1. bare (-111) surface of monoclinic HfO2, surface Hf atom (bonded to 6 O, and to S of the adsorbate; 1.1 Å below the adsorbate-free surface's top heavy atom) beside intact adsorbed EtSH, at a coverage of 0.76/nm²: HSE06 ΔSCF on r²SCAN+rVV10 geometries (remark: its lab check passed, but had no case like this; at best metastable, as a reacted form is lower; less sure for a transition metal in a compound) Hf 4f7/2 core-level shift with respect to the substrate line 0.18 eV